Calculated properties

intermediate formed when SiH4 oxidatively adds to Mo(CO)5 in the gas phase to afford MoH(SiH3)(CO)5, singlet state, old and new bonds both present
functional: PBE0-D3(BJ)//ωB97X-D3(BJ)
remark: not checked against measurements
H_rel (298 K, separated reactants as zero): -79.4 kJ/mol

iodine substituted for one silicon atom 4.2 Å beneath the silicon-terminated (011) surface of RhSi with the MnP-type structure, unit cell with b < a < c
functional: rev-vdW-DF2
remark: a whole plane shifted sideways, so it may depend on the slab's size
vertical position of I above the clean surface's outermost atoms: -4.15 Å
I displacement from the ideal lattice site: 0.36 Å
nearest-neighbor I–Rh distance: 2.57 Å
nearest-neighbor I–Si distance: 2.95 Å
q_Bader(I): 0.23 e
largest shift in a host atom's position: 0.55 Å

α-Al2O3 (space group R-3c), C on Al's site next to F on O's site, charge +2
functional: DFT-r2SCAN
Bader charge of one O atom 2.5 Å from the defect center: -1.67 e
mean Bader charge per atom for 2 Al atoms lying 2.9 Å from the defect center: 2.51 e
Bader charge of one Al atom 3.3 Å from the defect center: 2.50 e
mean Bader charge per atom for 2 O atoms lying 3.5 Å from the defect center: -1.67 e
mean Bader charge per atom for 3 O atoms lying 3.6 Å from the defect center: -1.67 e
Bader charge of one O atom 4.0 Å from the defect center: -1.67 e

amorphous InGaZnO4 cooled from the melt at 3 K/ps, O atom (bonded to 1 Ga and 3 Zn; 3.00 Å from the defect) at an O vacancy (charge +2; the missing O was bonded to 2 Ga and 1 Zn; nearest metals Ga at 1.9 Å, Ga at 2.0 Å, Zn at 2.7 Å, Zn at 2.8 Å and Zn at 3.2 Å)
functional: DFT-r2SCAN
remark: such values missed their lab check; a learned potential made the glass; the sign means little, as η is near 1
C_Q (e²qQ/h) of ¹⁷O: 2.31 MHz
EFG asymmetry parameter η: 0.94

beta-trisilicon tetranitride (space group P63/m), carbon-on-nitrogen substitution, most stable geometry for each charge state
functional: DFT-HSE06
remark: the supercell may bias an open shell's anisotropy; not checked against measurements
(+1/0) charge transition level above the VBM at -1.5% hydrostatic volume change: 1.207 eV
(+1/0) charge transition level above the VBM at +1.5% hydrostatic volume change: 1.074 eV
CTL (+1/0) referenced to the valence band edge, -2% in-plane biaxial strain on (001): 1.060 eV
CTL (+1/0) referenced to the valence band edge, +2% in-plane biaxial strain on (001): 1.278 eV
thermodynamic transition level (+1/0) relative to the valence band maximum, uniaxial stress along [100] giving -1% strain, energetically preferred orientation: 1.121 eV
thermodynamic transition level (+1/0) relative to the valence band maximum, uniaxial stress along [100] giving +1% strain, energetically preferred orientation: 1.154 eV

decomposition of adsorbed CHNC to adsorbed CH and adsorbed CN on the Ru(0001) surface
functional: r2SCAN+rVV10//rev-vdW-DF2
remark: not checked against measurements
ΔE of reaction with adsorbates at infinite separation: -1.05 eV

one excess Ga atom in methyl-terminated silicate glass (SiCOH) having 2 methyl groups per 3 Si atoms, net charge +1, mean of the cells
functional: DFT-r2SCAN
remark: the glass is a bond-switching model
QTAIM charge of Ga at the start of migration: 0.86 e
total spin moment at the initial state (IS) of the hop: 0 μB
distance from Ga to its nearest atom at the start of migration: 2.38 Å
strain energy of the amorphous host at the initial state of the hop: 0.37 eV

bilayer WSSe with the S–S interface (Se–W–S/S–W–Se) and AbA BcB stacking, planes listed from the bottom, A/B/C for anions, doped via symmetric top and back gates, Fermi-Dirac smearing of 300 K, coordinates frozen, lower vacuum potential subtracted from upper, both extrapolated to halfway between the outermost atoms
functional: DFT (LDA)
remark: the same calculation in r2SCAN+rVV10 missed its lab check
electrostatic potential difference across the stack at a hole concentration of 3×10¹³ cm⁻²: -83.2 mV
electrostatic potential difference across the stack at a hole concentration of 1×10¹³ cm⁻²: -91.3 mV
electrostatic potential difference across the stack at a hole concentration of 0.3×10¹³ cm⁻²: -94.3 mV
potential step at zero carrier density: -95.6 mV
electrostatic potential jump at a sheet electron density of 0.3×10¹³ cm⁻²: -88.1 mV
electrostatic potential jump at a sheet electron density of 1×10¹³ cm⁻²: -73.0 mV

Rh (space group Fm-3m), jump of one solute Si atom into a neighboring Rh vacancy, 2.69 Å jump with fractional vector 0, 0.5, 0.5
functional: DFT-r2SCAN
remark: not checked against measurements
migration barrier: 0.49 eV

amorphous 1:1:2 indium-gallium-zinc oxide, O atom (of a hydroxyl; neighbours Ga at 1.85 Å (which has 4 O), In at 2.36 Å (4 O), In at 2.44 Å (5 O); H at 0.984 Å; 0.98 Å from the defect) at interstitial H (charge -1; as a hydroxyl; nearest metals Ga at 2.4 Å, In at 2.7 Å, In at 2.8 Å, Zn at 3.0 Å and In at 3.0 Å)
functional: DFT-r2SCAN
remark: not checked against measurements; a learned potential made the glass; it may ionize in a larger cell; metals trap two of the electrons, and in HSE06 such forms are almost never as stable as charge +1; includes a lasting rearrangement of the glass; without the cell's charged background, about 0.2 eV higher per unit of positive charge; with the core hole its sign may differ
initial-state contribution to the O 1s binding energy shift from the average over O atoms in the defect-free film: 0.48 eV
initial-state chemical shift of the O 1s XPS binding energy from the same atom's defect-free value: 0.42 eV

wurtzite ZnO (space group P63mc), F migration by the vacancy mechanism, path: the lowest for long-range travel within one plane, on O's site, paired with a vacancy of O, charge +1
functional: DFT-PBEsol
remark: a rival form or path lies close; not checked against measurements
ΔP_min, lowest principal value of the transition-state elastic dipole tensor less the orientational average of the ground-state one (P > 0 for expansion): 8.8 eV
middle principal value of the elastic dipole difference between the transition state and the orientational average of the ground state, positive for expansion: 10.0 eV
ΔP_max, largest principal elastic dipole of the transition state after subtracting the orientation-averaged ground-state dipole (positive for dilatation of the crystal): 14.2 eV

organosilicate glass (SiCOH) with CH2 as a quarter of its bridges (modelled as Si32C16O48H32), reaction Si-O + HBr → Si-Br + H-O of one molecule with one Si-O bond, at one 1.63 Å bond picked for a low transition state, with the attacked Si bonded to 3 O and 1 C, and the leaving O to 2 Si at an angle of 130° to the bond
functional: PBE0-D3(BJ) on r2SCAN+rVV10 geometries
remark: the glass is a bond-switching model; the attacked bond doesn't fully break
calculated zone-centre energy gap of the cell at the reaction's saddle point: 6.42 eV
calculated HOMO–LUMO gap of the product cell at Γ: 6.36 eV

wurtzite aluminium nitride, pair made of an oxygen-on-nitrogen substitution and a boron-on-aluminum substitution, charge +1, Cs symmetry, local vibrational mode: the 2nd highest of 2
functional: RPBE at r2SCAN's lattice
remark: may lie within the host's longitudinal optical band
vibrational frequency in the harmonic approximation: 960 1/cm

clean copper (100) surface, ordered monolayer of the thiol C10H5F17S (R-SH → RS* + ½ H2, R = 1H,1H,2H,2H-perfluorodecyl), molecules packed at 2.63 per nm², 1 to a cell
functional: rev-vdW-DF2
remark: this kind of calculation missed its lab check; without the metal adatoms that real thiolates bind
monolayer thickness (top atom of the uncoated surface to top atom of the molecules, excluding H): 11.3 Å

4H-carborundum, titanium interstitial, 4H polytype, charge +3, spin 1/2, about Cs symmetry, nucleus: Ti with 6 C at 1.96 to 2.42 Å and 6 Si at 2.23 to 2.54 Å, part of the defect and with the most spin
functional: DD-PBE0 on HSE06 geometries
remark: not checked against measurements
⁴⁷Ti QCC: 37.1 MHz

second transition state in the aqueous cleavage of the Si-N bond of Si(OH)3-NH2 (a cluster model of silicon nitride) by acid hydrolysis with H3O⁺, 3 further explicit waters, etchant at 1 mol/L, associative path; at this point: H transfer
functional: B3LYP-D4/C-PCM
r(Si–N_leaving): 1.942 Å
modulus of the imaginary frequency ω_i: 437 1/cm